According to PBEsol on HSE06 geometries, Ti$_{\mathrm{Zr}}$–O$_{\mathrm{i}}$ in monoclinic ZrO$_2$ (P2$_1$/c) (charge -1, spin 1/2, about C1 symmetry, nucleus: Zr with 8 O at 2.07 to 2.36 Å, 2.2 Å from the atom with the most spin) (remark: this charge is never the stable one; the isotropic part is numerically unsure by about 3 MHz; the isotropic part lacks core polarization) has an isotropic ⁹¹Zr hyperfine coupling a of 9.53 MHz.